Calculated properties

formula, space group, case, method, remark, result
"the second transition state in the aqueous cleavage of the Sn-O bond of Sn(OH)3-OZn(OH)(H2O)2 (a cluster model of an oxide of In, Ga, Zn or Sn, such as IGZO or ITO) by HF2⁻", -, "3 further explicit waters, etchant at 1 mol/L, a path on which the metal first binds the new group; at this point: H transfer", B3LYP-D4/C-PCM, -, Sn-O distance (bond to the leaving group) 2.325 Å; magnitude of the imaginary frequency 502 cm-1
monoclinic HfO2, P21/c, "Os on Hf's site, net spin 1 μB at charge -1 and 0 μB at charge -2", HSE06 hybrid DFT, such energies were too low in their lab check, vertical emission energy if radiative (electron capture at charge -1) 0.11 eV; vertical photoionization energy (electron release from charge -2) 2.26 eV
reaction Cu(hfac)(vtms)* → Cu(hfac)* + vtms* on Al-terminated θ-CuAl2(001) precovered with 15.9 Al per nm², -, "1.83 nm² cell, hfac: hexafluoroacetylacetonate, vtms: vinyltrimethylsilane, SiC5H12", RPBE//rev-vdW-DF2, "the surface itself rearranges; only an estimate, as no saddle converged; the clean surface's value is doubtful; further bonds break past the saddle; it binds differently on the clean surface", "energy of the transition state less that on the clean surface, both relative to the gas -0.08 eV"
transfer of hfac from adsorbed BOC(CF3)(CHC(CF3)(O)) to the Ir(211) surface to leave an adsorbed B atom, -, hfac: hexafluoroacetylacetonate, harmonic transition-state theory on rev-vdW-DF2, this method missed its lab check on barriers, "log10 of the forward rate constant in s⁻¹ (200 °C) 2.2; log10 of the forward rate constant in s⁻¹ (300 °C) 4.1; log10 of the forward rate constant in s⁻¹ (400 °C) 5.4; log10 of the backward rate constant in s⁻¹ (300 °C, per site at unit coverages) 6.7"
hexagonal La2O3, -, "point defect Al_La, charge -1, spin 1/2, about Cs symmetry, nucleus: La with 7 O at 2.35 to 2.70 Å, 6.81 Å from the atom with the most spin", PBEsol on HSE06 geometries, "hardly checked against measurements for such a metal; the cell is far too small for this state; the orbital term is left out, and may be large; the isotropic part lacks core polarization", isotropic ¹³⁹La hyperfine coupling a 15.0 MHz; axial ¹³⁹La hyperfine coupling b (A∥ = a + 2b) -0.30 MHz
gaseous TeMe(SiH3), -, name: methyl(silyl)tellurium, binary-encounter-Bethe (BEB) theory on Hartree-Fock orbitals with an ωB97M-V threshold, not checked against measurements, total electron-impact ionization cross section at 70 eV 12.7 Å²; total electron-impact ionization cross section at 100 eV 11.7 Å²; total electron-impact ionization cross section at 200 eV 8.57 Å²; total electron-impact ionization cross section at 500 eV 4.74 Å²; total electron-impact ionization cross section at 1000 eV 2.80 Å²
"m-Hf0.5Zr0.5O2 (-111) slab in vacuum (P21/c, 5 cation layers)", -, "alternating planes of hafnium and zirconium, uptake of 2 H2O per 44 Å² cell on each face", r2SCAN on r2SCAN+rVV10 geometries, not checked against measurements, energy relative to the bulk monoclinic (P21/c) phase and free H2O at 0 K 58.0 meV per cation
InGaZnO4 with an amorphous structure, -, "Zn atom (bonded to 5 O; 2.97 Å from the defect) at interstitial H (charge -1; as H on metal; nearest metals Zn at 1.6 Å, Ga at 1.7 Å, Zn at 3.0 Å, Zn at 3.2 Å and Ga at 3.3 Å)", LAK on r2SCAN geometries, "such values missed their lab check; a learned potential made the glass; usually not the lowest form at this charge; the sign means little, as η is near 1", quadrupole coupling C_Q of ⁶⁷Zn 12.5 MHz
two-dimensional GeSe monolayer with the SnS-type lattice, -, "at +2% strain along the armchair axis with the other axis held, in a form with no polar shift, on the polar form's lattice", r2SCAN meta-GGA, not checked against measurements, energy relative to the polar form 856.57 meV per 4-atom cell
GaAs(110) (clean surface), -, "surface Ga atom (bonded to 3 As, and to O of the adsorbate; 0.5 Å below the adsorbate-free surface's top heavy atom; one of 2 alike) beside the adsorbed product of the step MoO2Cl2 → MoO2Cl* + Cl*, coverage = 0.74/nm2", r2SCAN+rVV10, the product may have lower forms, shortest bond length Ga-As 2.42 Å; longest bond length Ga-As 2.45 Å; bond length Ga-O (to the adsorbate) 2.15 Å
c-BAs, -, -, GGA-PBEsol, -, distance from As to B (the 4 nearest B) 2.07 Å; stretching force constant between As and B (the 4 nearest B) 8.4 eV/Å²
perovskite SrTiO3 supercell of 8 formula units with 1 Ti replaced by Ca and 1 O removed, -, "most favorable arrangement found, cell and ions relaxed, space group P1, pseudo-cubic axes with a ≤ b ≤ c, monodomain fixed-strain response at 0 K", GGA-PBEsol, "the same calculation in r2SCAN+rVV10 missed its lab check; a very soft mode makes the permittivity uncertain along one axis; the cell is polar, so this may be a frozen ferroelectric's response; omits the quantum motion that keeps real SrTiO3 non-polar", mean static permittivity 92.0; static permittivity along a 65.2; static permittivity along b 140; static permittivity along c 71.1